Calculated properties

r2SCAN+rVV10 predicts that MgCp2 adsorbed on a free monolayer of WSe2 (adsorbed without dissociation, 0.66/nm²) has a minimum nonbonded C(ads)···Se(surf) distance of 3.40 Å.